{"formula": "isolated slab with 8 metal-atom layers built from bulk ferroelectric Pca21 HfO₂ in the (110) orientation", "case": "polar c axis, coverage of 1 HF per 36 Å² on each face", "xc": "r2SCAN+rVV10", "remark": "not checked against measurements", "interlayer relaxation between cation layers 1 and 2 relative to the bulk (numbered from the surface, averaged over both faces) [%]": -7.8, "interlayer relaxation between cation layers 2 and 3 relative to the bulk (numbered from the surface, averaged over both faces) [%]": 3.4, "interlayer relaxation between cation layers 3 and 4 relative to the bulk (numbered from the surface, averaged over both faces) [%]": -1.9, "interlayer relaxation between cation layers 4 and 5 relative to the bulk (numbered from the surface, averaged over both faces) [%]": 1.1}
{"formula": "free-standing (211) slab of antipolar orthorhombic (Pbca) Hf₀.₅Zr₀.₅O₂ with 3 cation layers", "case": "indexing cell: 10.0 × 5.2 × 5.1 Å, cation order: alternating Hf/Zr planes, adsorbates: none", "xc": "r2SCAN+rVV10", "remark": "this method missed its lab check", "interlayer relaxation between cation layers 1 and 2 relative to the bulk (numbered from the surface, averaged over both faces) [%]": 0.5}
{"formula": "isolated slab with 6 metal-atom layers built from bulk ferroelectric Pca21 ZrO₂ in the (001) orientation", "case": "[001] polar axis, two-sided NH₃ adsorption, 2 per side per 27 Å² cell, sides defined by the as-cut polarization", "xc": "r2SCAN+rVV10", "remark": "not checked against measurements; the film left that phase as it relaxed, and what it became depends on the search", "Δd_1,2/d_bulk (cation layers counted from the positive-polarization face) [%]": -10.1, "Δd_2,3/d_bulk (cation layers counted from the positive-polarization face) [%]": 12.0, "Δd_3,4/d_bulk (cation layers counted from the positive-polarization face) [%]": -8.9, "Δd_4,5/d_bulk (cation layers counted from the positive-polarization face) [%]": 11.8, "Δd_5,6/d_bulk (cation layers counted from the positive-polarization face) [%]": -8.7}